Simulation summary

## silicon-I, F interstitial defect, charge +1, C2 symmetry, local vibrational mode: the only one, an asymmetric Si-F-Si stretch
RPBE at r2SCAN's lattice results
harmonic vibrational frequency (64-site supercell, single k-point): 561 cm⁻¹

## breaking of the Si-O bond in a cluster model of SiO$_2$, Si(OH)$_3$-OSi(OH)$_3$, on reaction with OH⁻ in the aqueous phase, with 2 extra explicit water molecules and 1 M etchant, via an associative route
ωB97M-V/SMD//B3LYP-D4 results
remark: this method missed its lab check
relative electronic energy of the pre-reactive complex (separated reactants set to zero): -115.9 kJ/mol
electronic energy of the first saddle point (Si–O bond making with H transfer) relative to the separated-reactant asymptote: -71.4 kJ/mol
electronic energy of INT (adduct) relative to infinitely separated reactants: -97.9 kJ/mol
electronic energy of the silicon–oxygen bond cleavage transition state (TS2) referenced to the infinitely separated reactants: -75.3 kJ/mol
ΔE$_{elec}$ of the product complex vs. separated reactants: -103.8 kJ/mol

## SiCl$_2$CH$_3$ adsorbed on the W(110) surface
r2SCAN+rVV10//rev-vdW-DF2 results
remark: the same calculation in rev-vdW-DF2 missed its lab check
formation energy relative to CH$_4$(g), SiH$_4$(g), HCl(g) and H$_2$(g): -3.72 eV

## AuCu3-type Pd$_3$La, r2SCAN-relaxed structure
PBEsol + Boltzmann transport with a constant relaxation time results
remark: the same calculation in r2SCAN missed its lab check on Hall coefficients for a constant mean free path
normal Hall coefficient at 295 K (low field, negative for n-type conduction): 0.839 ×10⁻¹⁰ m³/C

## bare β-Si3N4(0001), reaction Si2Cl6 → SiCl3* + SiCl3* (dissociative adsorption; SiCl3 = trichlorosilyl), computational cell spanning 1.50 nm^2
HSE06-D3(BJ)//r2SCAN+rVV10 results
remark: r2SCAN+rVV10 missed its lab check on barriers
ΔE‡ relative to the adsorbed reactants: 1.96 eV
E(TS) − E(separated reactants): -2.10 eV

## Hf-site Nb in free-standing 1T-HfSe$_2$ single layer
dielectric-dependent range-separated hybrid r2SCAN results
remark: depends on the cell's size; such values missed their lab check
double acceptor level (2−/−) above E$_v$: 1.86 eV
double acceptor level (2−/−) below E$_c$: 0.19 eV
CTL (-1/-2) w.r.t. vacuum: -4.63 eV

## gaseous tetrakis(dimethylamino)silane (Si(NMe2)4), C atom (bonded to 3 H and N; one of 8 alike), single molecule in vacuum
r2SCAN ΔSCF on r2SCAN+rVV10 geometries results
C 1s ionization potential (IP, relative to vacuum, aligned to one experimental line): 290.99 eV
carbon 1s core-electron binding energy shift (ΔCEBE) from C bonded to 4 H in gaseous CH$_4$: 0.15 eV
C 1s binding-energy shift excluding final-state relaxation, relative to C coordinated to 4 H in gaseous CH$_4$: 0.93 eV
final-state effect on the C 1s core-electron binding energy shift from C bonded to 4 H in gaseous CH$_4$: -0.78 eV

## polar orthorhombic (Pca21) Hf0.5Zr0.5O2 with La on 6.25% of the cation sites and P on 6.25% of the cation sites, stress-free, one quasi-random Hf14Zr14La2P2O64 cell, single domain, axis 1 the long one and 3 along the polarization as counted from fluorite
r2SCAN meta-GGA results
remark: not checked against measurements; the polar phase is strongly distorted; a more distorted form of the stress-free polar phase is lower; uncertain, as one strain is very soft
piezoelectric strain coefficient d$_{31}$: 19.2 pm/V
piezoelectric strain coefficient d$_{32}$: -26.7 pm/V
piezoelectric strain coefficient d$_{15}$: 9.2 pm/V
piezoelectric strain coefficient d$_{24}$: 3.7 pm/V